Task: estimate the PBEsol result for InV2 in I4/mmm, #139.
Answer: elastic-constant Debye temperature TD 454.6 K